Relaxed structures from a DFT study of the aqueous cleavage of the Si-N bond of Si(NH2)3-NHSiF3 (a cluster model of silicon nitride) by HF with H3O⁺; 3 further explicit waters, its parts already together

They can include metastable forms and fragments. Learned potentials proposed many of the starting structures.

The reactants' complex (4 F, 17 H, 4 N, 4 O and 2 Si atoms, charge +1, singlet), relaxed in B3LYP-D4 in a continuum of water:
31
pbc="F F F"
N 0.197 -2.189 2.124
Si -0.078 -1.748 0.525
N -0.649 -2.992 -0.455
N 1.482 -1.278 -0.321
N -1.024 -0.308 0.504
Si -2.295 0.099 -0.494
F -3.672 -0.643 -0.183
F -2.626 1.651 -0.394
F -2.026 -0.229 -2.031
F 2.733 0.768 1.087
O 0.803 -0.052 -2.814
O -0.803 1.823 2.507
O 1.205 2.556 0.817
O 0.462 2.488 -1.744
H 0.746 -3.006 2.38
H 0.078 -1.541 2.899
H -1.408 -3.607 -0.171
H -0.423 -3.083 -1.443
H 2.128 -2.07 -0.427
H 1.996 -0.537 0.203
H -0.862 0.376 1.264
H 1.414 -0.114 -3.566
H 1.305 -0.894 -1.276
H -0.046 -0.389 -3.143
H 2.046 1.586 0.967
H -0.503 1.678 3.418
H -1.593 2.383 2.585
H 0.863 2.526 -0.122
H 0.437 2.367 1.412
H -0.437 2.784 -1.952
H 0.55 1.597 -2.156

An intermediate (4 F, 17 H, 4 N, 4 O and 2 Si atoms, charge +1, singlet), relaxed in B3LYP-D4 in a continuum of water:
31
pbc="F F F"
N -0.816 0.522 0.898
Si 0.921 0.929 0.125
N 0.565 -0.362 -1.169
N 1.703 0.353 1.541
N 0.378 2.522 -0.317
Si 1.275 3.631 -1.194
F 2.625 4.135 -0.514
F 1.7 3.173 -2.66
F 0.399 4.948 -1.406
F 2.412 1.243 -0.649
O -1.013 -2.324 1.511
O 1.614 -2.446 0.821
O -2.222 -0.249 -1.644
O -2.795 -2.672 -0.545
H -1.584 0.661 0.229
H -0.902 -0.46 1.227
H 0.777 -1.308 -0.817
H -0.434 -0.367 -1.481
H 1.213 0.291 2.431
H 1.856 -1.566 1.197
H 2.275 -3.074 1.148
H -2.187 -2.622 0.233
H -1.197 -2.684 2.392
H 1.149 -0.231 -2.002
H -0.55 2.839 -0.032
H -0.063 -2.529 1.324
H -2.55 -0.171 -2.552
H -3.683 -2.768 -0.168
H -2.527 -1.135 -1.319
H 2.68 0.601 1.684
H -1.017 1.119 1.707

An intermediate (4 F, 17 H, 4 N, 4 O and 2 Si atoms, charge +1, singlet), relaxed in B3LYP-D4 in a continuum of water:
31
pbc="F F F"
N -1.072 0.677 0.38
Si 0.69 0.382 0.48
N 0.662 -0.793 -1.081
N 0.863 1.317 2.199
N 1.171 1.827 -0.476
Si 2.719 2.311 -0.806
F 3.646 2.589 0.468
F 3.602 1.316 -1.697
F 2.726 3.687 -1.623
F 2.341 -0.042 0.663
O -2.051 -2.587 -1.507
O 0.366 -1.174 1.524
O -2.359 0.063 -1.96
O -1.633 -2.68 1.138
H -3.261 0.41 -1.884
H -1.644 0.151 1.041
H -0.001 -1.572 -1.013
H 0.402 -0.266 -1.919
H 0.52 2.279 2.129
H 0.33 0.865 2.947
H 1.139 -1.741 1.675
H -2.777 -3.128 -1.852
H -2.272 -1.647 -1.746
H 1.582 -1.203 -1.266
H 0.426 2.391 -0.884
H -0.46 -1.783 1.372
H -1.894 0.336 -1.104
H -2.423 -2.357 1.598
H -1.858 -2.663 0.166
H 1.834 1.375 2.521
H -1.314 1.66 0.518

An intermediate (4 F, 17 H, 4 N, 4 O and 2 Si atoms, charge +1, singlet), relaxed in B3LYP-D4 in a continuum of water:
31
pbc="F F F"
N -0.501 -1.296 -0.725
Si 0.82 -0.522 0.036
N 1.628 -0.179 -1.715
N 0.774 1.212 0.357
N 2.249 -1.411 0.562
Si 2.432 -2.1 2.067
F 2.412 -1.103 3.316
F 1.397 -3.252 2.459
F 3.864 -2.812 2.151
F 0.128 -0.847 1.625
O -0.38 1.336 -3.223
O -1.469 2.147 -0.758
O -2.46 -0.428 2.19
O -3.353 0.846 0.205
H -1.249 -1.734 -0.199
H -0.616 -1.403 -1.727
H 2.518 0.328 -1.658
H 1.824 -1.046 -2.225
H 0.729 1.454 1.347
H 1.506 1.781 -0.069
H 3.033 -1.533 -0.079
H -1.496 -0.578 2.058
H 0.998 0.385 -2.317
H -0.073 2.099 -3.734
H -0.837 1.719 -2.442
H -1.553 3.098 -0.581
H -0.605 1.831 -0.291
H -2.541 0.078 3.015
H -2.987 0.317 1.031
H -3.643 0.195 -0.458
H -2.553 1.418 -0.218
